{"formula": "monoclinic Cu-Au-In compound Cu2Au6In", "sg": "No. 12", "xc": "r²SCAN", "reflectance at 450 nm [%]": 52, "reflectance at 550 nm [%]": 61, "reflectance at 633 nm [%]": 79, "reflectance at 650 nm [%]": 83}
{"formula": "BaMgAgGa2", "sg": "Imm2", "xc": "r²SCAN", "reflectance at 450 nm [%]": 55, "reflectance at 550 nm [%]": 62, "reflectance at 633 nm [%]": 55, "reflectance at 650 nm [%]": 52}
{"formula": "tetragonal Zr-Nb-W compound ZrNbW6", "sg": "No. 123", "xc": "r²SCAN", "reflectance at 450 nm [%]": 54, "reflectance at 550 nm [%]": 53, "reflectance at 633 nm [%]": 59, "reflectance at 650 nm [%]": 60}
{"formula": "HfIrCuIn", "sg": "F-43m", "xc": "r²SCAN", "reflectance at 450 nm [%]": 51, "reflectance at 550 nm [%]": 36, "reflectance at 633 nm [%]": 45, "reflectance at 650 nm [%]": 46}
{"formula": "filled beta-Mn-type Mo3Pt2N", "xc": "r²SCAN", "reflectance at 450 nm [%]": 64, "reflectance at 550 nm [%]": 65, "reflectance at 633 nm [%]": 63, "reflectance at 650 nm [%]": 64}
{"formula": "hexagonal hafnium niobium germanide Hf3Nb2Ge3", "sg": "No. 193", "xc": "r²SCAN", "reflectance at 450 nm [%]": 48, "reflectance at 550 nm [%]": 55, "reflectance at 633 nm [%]": 54, "reflectance at 650 nm [%]": 54}
{"formula": "orthorhombic Cr-Fe-Ni compound CrFe2Ni", "sg": "No. 35", "xc": "r²SCAN", "reflectance at 450 nm [%]": 60, "reflectance at 550 nm [%]": 61, "reflectance at 633 nm [%]": 64, "reflectance at 650 nm [%]": 64}
{"formula": "cubic Co-Pt-Be compound CoPtBe2", "sg": "No. 225", "xc": "r²SCAN", "reflectance at 450 nm [%]": 54, "reflectance at 550 nm [%]": 60, "reflectance at 633 nm [%]": 59, "reflectance at 650 nm [%]": 58}
{"formula": "Ti3Nb2Mo", "sg": "P21/m", "xc": "r²SCAN", "reflectance at 450 nm [%]": 52, "reflectance at 550 nm [%]": 52, "reflectance at 633 nm [%]": 59, "reflectance at 650 nm [%]": 60}
{"formula": "orthorhombic Ag-Ga-Al compound AgGa3Al", "sg": "No. 51", "xc": "r²SCAN", "reflectance at 450 nm [%]": 80, "reflectance at 550 nm [%]": 79, "reflectance at 633 nm [%]": 80, "reflectance at 650 nm [%]": 80}
{"formula": "L10 PdPt", "xc": "r²SCAN", "reflectance at 450 nm [%]": 70, "reflectance at 550 nm [%]": 75, "reflectance at 633 nm [%]": 78, "reflectance at 650 nm [%]": 79}
{"formula": "rhombohedral Ca-Cu-Ag compound Ca3Cu7Ag2", "sg": "No. 166", "xc": "r²SCAN", "reflectance at 450 nm [%]": 54, "reflectance at 550 nm [%]": 64, "reflectance at 633 nm [%]": 75, "reflectance at 650 nm [%]": 78}